{"formula": "(1 0 0)-oriented tetragonal NpOS surface", "sg": "P4/nmm", "case": "film 9.4 angstroms in thickness", "xc": "PBEsol", "largest spin moment on one atom [μB]": 2.861}
{"formula": "EuSnF7", "sg": "P21", "case": "(001) surface, 8.1 Å film", "xc": "HSE06", "largest spin moment on one atom [μB]": 5.856}
{"formula": "monoclinic Ni3Se4O10Cl2", "sg": "C2/m", "xc": "AM05+U", "remark": "not the ground state", "largest spin moment on one atom [μB]": 1.776}
{"formula": "CuMoO4-III", "xc": "r²SCAN+D3(BJ)-ATM", "remark": "not the ground state", "largest spin moment on one atom [μB]": 0.686}
{"formula": "tetragonal ordered Co2FeSi0.75Ge0.25", "sg": "P4/mmm", "xc": "PBEsol", "largest spin moment on one atom [μB]": 2.762}
{"formula": "tetragonal CeCuOS", "sg": "P4/nmm", "xc": "HSE06", "largest spin moment on one atom [μB]": 0.958}
{"formula": "(11-20)-oriented rhombohedral Cr2GaC surface", "sg": "R3m", "case": "film 5.6 angstroms in thickness", "xc": "PBEsol", "remark": "doubtful: differences from other cells or methods may come from unequal k-meshes, smearings or other settings", "largest spin moment on one atom [μB]": 1.867}
{"formula": "(0 1 0)-oriented orthorhombic Mn2HfWO8 surface", "sg": "Cmmm", "case": "film 10.5 angstroms in thickness", "xc": "HSEsol", "remark": "not the ground state", "largest spin moment on one atom [μB]": 3.524}
{"formula": "(1 1 1)-oriented cubic UAl3 surface", "sg": "Pm-3m", "case": "film 12.2 angstroms in thickness", "xc": "LDA (VWN)", "remark": "not the ground state", "largest spin moment on one atom [μB]": 2.082}
{"formula": "monoclinic Eu2SiS4", "sg": "P21/m", "xc": "r²SCAN", "largest spin moment on one atom [μB]": 6.925}
{"formula": "CaAl2O4", "sg": "P21/m", "case": "Re substituting for Al (site 1 of 2), 1 in 8", "xc": "r²SCAN+rVV10", "remark": "doubtful: the result may have an error that comes from the set-up or the analysis", "largest spin moment on one atom [μB]": 1.130}
{"formula": "tetragonal CrBO4", "sg": "I-4", "xc": "WC", "largest spin moment on one atom [μB]": 0.915}
{"formula": "monoclinic ordered Hf0.5Ti0.5Br2.5I0.5", "sg": "Cm", "xc": "r²SCAN", "largest spin moment on one atom [μB]": 1.482}
{"formula": "thortveitite (Sc2Si2O7)", "sg": "C2/m", "case": "Cr substituting for Si, 1 in 8", "xc": "PBEsol", "remark": "doubtful: two programs disagree under PBEsol", "largest spin moment on one atom [μB]": 1.537}
{"formula": "tetragonal K2FeGeTe4", "sg": "I-42m", "xc": "PBEsol+SOC", "largest spin moment on one atom [μB]": 3.228, "largest orbital moment on one atom, in size [μB]": 0.096}
{"formula": "MgCu2-type TmAl2", "xc": "HSE12s", "largest spin moment on one atom [μB]": 2.057}
{"formula": "(1 1 0)-oriented elpasolite Cs2NaFeCl6 surface", "case": "film 10.9 angstroms in thickness", "xc": "r²SCAN+rVV10", "largest spin moment on one atom [μB]": 4.069}
{"formula": "(0 0 1)-oriented monoclinic FrVTe2 surface", "sg": "C2/c", "case": "film 8.5 angstroms in thickness", "xc": "HSE06", "largest spin moment on one atom [μB]": 2.268}
{"formula": "GdVO4", "sg": "I41/a", "case": "(001) surface, 5.6 Å film", "xc": "PBEsol+SOC", "largest spin moment on one atom [μB]": 6.736, "largest orbital moment on one atom, in size [μB]": 0.019}
{"formula": "(0 1 0)-oriented orthorhombic HfTi2VO8 surface", "sg": "Immm", "case": "film 9.8 angstroms in thickness", "xc": "HSE06", "largest spin moment on one atom [μB]": 1.604}
{"formula": "(0 0 1)-oriented monoclinic AgNiO2 surface", "sg": "C2/c", "case": "film 7.4 angstroms in thickness", "xc": "HSE06", "largest spin moment on one atom [μB]": 0.955}
{"formula": "(0 1 0)-oriented double perovskite Ca2ScOsO6 surface", "case": "film 5.6 angstroms in thickness", "xc": "PBEsol", "remark": "not the ground state", "largest spin moment on one atom [μB]": 1.291}
{"formula": "orthorhombic NaNpCO5", "sg": "Pmn21", "xc": "MS1", "largest spin moment on one atom [μB]": 2.045}
{"formula": "monoclinic RbCrI3", "sg": "C2/m", "xc": "HSE06", "largest spin moment on one atom [μB]": 3.856}